Compound; Space group; Case; Theory; Remark; Result
carbon on the oxygen site with added hydrogen near the interface of a-HfO2 on a-In3GaZn2O8; -; z = 6.4 Å into amorphous In3GaZn2O8, with z = 0 at interface 2; hybrid DFT (HSE06); "one site in one model; the passivant doesn't stay bonded at the defect"; total spin magnetic moment (q = +5) 0.00 μB
monoclinic ZrO2; P21/c, monoclinic; pair made of a niobium dopant on a zirconium site and a germanium dopant on a zirconium site (Nb_Zr–Ge_Zr), charge 0, spin 1/2, about C1 symmetry, nucleus: O with 3 Zr at 2.09 to 2.17 Å, 2.54 Å from the atom with the most spin; PBEsol on HSE06 geometries; this charge is never the stable one; "¹⁷O isotropic hyperfine coupling constant -30.2 MHz; A_dip(¹⁷O) (A∥ = A_iso + 2A_dip) -5.22 MHz; quadrupolar coupling constant χ of oxygen-17 -1.35 MHz; Voronoi atomic spin population ρ 0.046 electrons"
H interstitial in amorphous InGaZnO4; -; site-averaged; HISS + transition-state theory with r2SCAN prefactors; "a learned potential made the glass; not checked against measurements; only 18 of 64 sites gave a value; in r2SCAN it would probably ionise first at some sites; a larger cell would probably lower r2SCAN's barrier at most sites"; common logarithm of the jump frequency in s⁻¹, lowest-barrier step from H on a metal to a hydroxyl group, charge -1, 250 °C 0.2
2H-MoTe2 (P63/mmc) substitutionally doped with tungsten to 5.4×10²⁰ cm⁻³ (4.17% of the molybdenum sites); -; layered bulk, periodic dopants (q = 0), undoped r2SCAN+rVV10 cell, w/o SOC; LAK on r2SCAN+rVV10 geometries; not checked against measurements; "E_V(doped) − E_V(undoped) with the host cores aligned -0.001 eV; valence-band-edge spectral weight after doping 100 %; W character at the top of the valence band 2.2 %; doping-induced conduction band edge shift (aligned at the host cores) 0.004 eV; fraction of spectral weight preserved at the conduction band edge 99 %; W contribution to the conduction band minimum 1.7 %"
the reaction Al(CH3)* → Al* + CH3* on Al/Rh-terminated RhAl(110) precovered with 5.9 Al(CH3) per nm²; -; 1.01 nm² cell; harmonic transition-state theory on RPBE//rev-vdW-DF2; "the barrier may be too high, as the path starts above the reactants' lowest state; the saddle has no imaginary mode on a rigid slab"; "log10 of the forward rate coefficient in s⁻¹ at 200 °C -8.9; log10 of the forward rate coefficient in s⁻¹ at 300 °C -5.1; log10 of the forward rate coefficient in s⁻¹ at 400 °C -2.4"
unmodified GaN (10-10) surface; -; ordered monolayer of the thiol C11H22S (R-SH → RS* + H*, R = undec-10-enyl, H* on a surface anion), coverage 2.43 molecules nm⁻², 2 per surface cell; rev-vdW-DF2; not checked against measurements; "ΔE_rxn per molecule (vs uncoated surface + gas, negative if favourable) -3.45 eV; areal reaction energy ΔE/A (uncoated surface and gas as reference, ΔE < 0 favorable) -8.4 eV/nm²"
α-quartz SiO2; P3221, trigonal; pair made of the hydrogen interstitial and a fluorine dopant on an oxygen site (H_i–F_O), overall spin moment 0 μB when the defect charge is +2, 1 μB when it is +1, metastable arrangement when it is +1; DD-r2SCAN; "one charge is never the lowest (negative U); the pair isn't bound at some charges; from an extrapolated curve; such values missed their lab check"; Franck–Condon relaxation energy in charge state +1 after a vertical transition from charge state +2 2.36 eV
diamond cubic Si; Fd-3m; Se on Si's site next to interstitial Ni, charge +2; DFT (r2SCAN); "such values missed their lab check; one k-point can split like atoms by about 0.3 eV; the frozen core may make Si's shifts 10 to 20% too large"; "initial-state Si 2p core-level binding-energy shift relative to the perfect crystal, averaged over 2 atoms 2.2 Å from the defect center 1.29 eV; initial-state chemical shift of the silicon 2p binding energy for one atom 3.0 Å from the centre of the defect, referenced to the perfect lattice 1.37 eV; initial-state Si 2p core-level binding-energy shift relative to the perfect crystal, averaged over 2 atoms 3.1 Å from the defect center 0.72 eV; ΔE_B(Si 2p) relative to the perfect crystal (initial state, mean of 2 atoms 3.5 Å from the defect centre, 3rd highest value among 3 kinds of site there) 0.61 eV; silicon 2p initial-state chemical shift in binding energy, referenced to the perfect lattice, for the atom with the 2nd highest value among 3 distinct kinds lying 3.5 Å from the centre of the defect 0.70 eV; silicon 2p initial-state core-level shift (CLS) in binding energy with respect to the pristine crystal, for the one atom with the highest value among 3 inequivalent types 3.5 Å from the center of the defect 1.43 eV"
SiO2-covered Si3N4; -; "Si atom (bonded to 4 N at 1.66 to 1.84 Å; 2.9 Å from the defect's centre; 4.5 Å into the amorphous Si3N4 from the other interface) at a Si dangling bond (backed by three N) with Sb in place of the Si (charge 0; 6.6 Å into the amorphous Si3N4 from the interface) in a stack"; HSE06 ΔSCF; "atoms' shifts narrowly missed their lab check; one small model of the interface; the frozen core made Si's shifts 12% too large in test molecules"; Si 2p XPS peak shift toward higher binding energy from the average position inside the amorphous Si3N4 before the defect is introduced -0.22 eV
ligand redistribution SnH3(CH3)(g) + BH3(g) → SnH4(g) + BH2CH3(g); -; -; transition-state theory with Eckart tunneling on PBE0-D3(BJ)//ωB97X-D3(BJ); not checked against measurements; "log10(k_∞/cm³ molecule⁻¹ s⁻¹) at 100 °C -16.9; log10(k_∞/cm³ molecule⁻¹ s⁻¹) at 200 °C -16.1; log10(k_∞/cm³ molecule⁻¹ s⁻¹) at 300 °C -15.5; log10(k_∞/cm³ molecule⁻¹ s⁻¹) at 400 °C -15.1"
clean NiAl(110) slab; -; C atom (bonded to H and 2 C, and to Ni of the surface) of adsorbed MgCp2 (with a ligand detached from its metal), adsorbed at a surface density of 1.08 × 10¹⁴ per cm²; RPBE ΔSCF on r2SCAN+rVV10 geometries; "its lab check passed, but had no case like this; partly dissociated, with a bond stretched by over 18%"; C 1s core-level binding energy relative to E_F (calibrated against one experimental peak) 284.04 eV
uncovered hexagonal La2O3(0001); -; band of the symmetric C-H stretch of CH3 bonded to Si (3 modes per cell) at the reacting site after the step SiMe3(NMe2) → SiMe3* + NMe2*, computational cell 1.2 nm² in area; rev-vdW-DF2; "such values missed their lab check in r2SCAN+rVV10; the product may have lower forms"; intensity-weighted average harmonic wavenumber 2903 cm⁻¹